## Be diffusion along the Σ5 (210)[001] symmetric tilt grain boundary in fcc Rh
RPBE results
remark: the same calculation in r2SCAN missed its lab check
relative energy of substitutional Be, referenced to the most stable Be state there: 0.61 eV
excess energy of interstitial or interstitialcy Be over the most favorable Be state there: 0.00 eV